Computed values

PBE0@PBE run on lanthanum bismuth indium oxide LaBiIn2O6 [#164] finished: computed E_g = 3.2 eV